| formula | symmetry | theory | result |
|---|---|---|---|
| orthorhombic intermetallic Sc6PtAu5 | Immm, orthorhombic | DFT-r2SCAN | unscreened Drude plasma frequency ħω_p 5.18 eV; lowest principal unscreened plasma frequency 4.92 eV; energy of the lowest-lying plasmon 11.98 eV; localised surface plasmon Q factor (−ε1/ε2) for 633 nm light 0.72; αs (opaque sample) 39 %; luminous transmittance of a 10 nm thick film 62 % |
| tetragonal intermetallic SrAgZnSn2 | I-4m2, tetragonal | DFT-r2SCAN | unscreened Drude plasma frequency ħω_p 4.50 eV; lowest principal unscreened plasma frequency 3.83 eV; energy of the lowest-lying plasmon 12.09 eV; αs (opaque sample) 47 %; luminous transmittance of a 10 nm thick film 24 %; width of the hyperbolic region 0.00 eV |
| tetragonal intermetallic SrHg2In2 | I4/mmm, tetragonal | DFT-r2SCAN | unscreened Drude plasma frequency ħω_p 5.83 eV; lowest principal unscreened plasma frequency 5.20 eV; energy of the lowest-lying plasmon 9.42 eV; localised surface plasmon Q factor (−ε1/ε2) for 633 nm light 0.31; αs (opaque sample) 35 %; luminous transmittance of a 10 nm thick film 22 % |
| tetragonal intermetallic TiNb2Mo | P4/mmm, tetragonal | DFT-r2SCAN | unscreened Drude plasma frequency ħω_p 5.34 eV; lowest principal unscreened plasma frequency 4.28 eV; energy of the lowest-lying plasmon 10.48 eV; localised surface plasmon Q factor (−ε1/ε2) for 633 nm light 0.08; αs (opaque sample) 34 %; luminous transmittance of a 10 nm thick film 18 % |
| Ca6GaSn2 | P-62m | DFT-r2SCAN | unscreened Drude plasma frequency ħω_p 2.58 eV; lowest principal unscreened plasma frequency 0.32 eV; energy of the lowest-lying plasmon 11.26 eV; localised surface plasmon Q factor (−ε1/ε2) for 633 nm light 0.21; αs (opaque sample) 48 %; luminous transmittance of a 10 nm thick film 32 % |
| orthorhombic intermetallic YAg5Al2 | Immm, orthorhombic | DFT-r2SCAN | unscreened Drude plasma frequency ħω_p 5.49 eV; lowest principal unscreened plasma frequency 4.94 eV; energy of the lowest-lying plasmon 10.31 eV; localised surface plasmon Q factor (−ε1/ε2) for 633 nm light 1.1; αs (opaque sample) 31 %; luminous transmittance of a 10 nm thick film 43 % |
| tetragonal CaIrNSi | P4/nmm, tetragonal | DFT-r2SCAN | unscreened Drude plasma frequency ħω_p 2.48 eV; lowest principal unscreened plasma frequency 1.17 eV; energy of the lowest-lying plasmon 18.12 eV; αs (opaque sample) 59 %; luminous transmittance of a 10 nm thick film 48 %; width of the hyperbolic region 0.09 eV |
| Mg4NiAu2 | R-3m | DFT-r2SCAN | unscreened Drude plasma frequency ħω_p 5.20 eV; lowest principal unscreened plasma frequency 4.36 eV; energy of the lowest-lying plasmon 9.31 eV; localised surface plasmon Q factor (−ε1/ε2) for 633 nm light 0.80; αs (opaque sample) 31 %; luminous transmittance of a 10 nm thick film 26 % |
| tetragonal intermetallic Sc3NiZn2 | P4/mmm, tetragonal | DFT-r2SCAN | unscreened Drude plasma frequency ħω_p 4.80 eV; lowest principal unscreened plasma frequency 4.48 eV; energy of the lowest-lying plasmon 13.33 eV; αs (opaque sample) 46 %; luminous transmittance of a 10 nm thick film 36 %; width of the hyperbolic region 0.00 eV |
| hexagonal intermetallic YNi2Al3 | P6/mmm, hexagonal | DFT-r2SCAN | unscreened Drude plasma frequency ħω_p 4.07 eV; lowest principal unscreened plasma frequency 3.66 eV; energy of the lowest-lying plasmon 15.55 eV; localised surface plasmon Q factor (−ε1/ε2) for 633 nm light 0.00; αs (opaque sample) 39 %; luminous transmittance of a 10 nm thick film 31 % |
| tetragonal intermetallic YMg4Pd2 | P4_2/mnm, tetragonal | DFT-r2SCAN | unscreened Drude plasma frequency ħω_p 4.69 eV; lowest principal unscreened plasma frequency 4.23 eV; energy of the lowest-lying plasmon 11.09 eV; localised surface plasmon Q factor (−ε1/ε2) for 633 nm light 0.87; αs (opaque sample) 29 %; luminous transmittance of a 10 nm thick film 32 % |
| orthorhombic intermetallic VMoNi6 | Pmm2, orthorhombic | DFT-r2SCAN | unscreened Drude plasma frequency ħω_p 3.15 eV; lowest principal unscreened plasma frequency 2.26 eV; energy of the lowest-lying plasmon 15.06 eV; αs (opaque sample) 34 %; luminous transmittance of a 10 nm thick film 7 %; width of the hyperbolic region 0.00 eV |